DFT results

Q: What does optB86b-vdW give for K2BaMoWO8 in R3m, #160 (remark: doubtful: it includes the strain energy of another functional's geometry)?
A: The energy of mixing from K2BaMo2O8 and K2BaW2O8 in the R-3m structure is 0.152 meV/atom.